Calculated properties

β-Si3N4 (P6_3/m, #176), N-site Se, charge state -2, total spin 1/2, N site with CN = 3 (avg. N–Si 1.74 Å), point group ≈ C1 by HSE (remark: this charge is never the stable one) -> total nitrogen spin population 0.24 electrons, total selenium spin population 0.14 electrons, total silicon spin population 0.62 electrons
monoclinic ZrO2 (P2_1/c, #14), defect pair of O-site N and Zr-site Ti, charge state +2, total spin 1/2, O site with CN = 3 (avg. O–Zr 2.09 Å), point group ≈ C1 by PBEsol on HSE06 geometries -> total nitrogen spin population 0.70 electrons, total oxygen spin population 0.29 electrons, total titanium spin population -0.02 electrons, total zirconium spin population 0.03 electrons
diamond cubic Si, defect pair of N at a substitutional site and Se at a substitutional site, charge state 0, total spin 1/2, approximate point group C3v by PBEsol on HSE06 geometries (remark: the cell is far too small for this state; sensitive to the k-mesh) -> total nitrogen spin population 0.02 electrons, total selenium spin population 0.03 electrons, total silicon spin population 0.95 electrons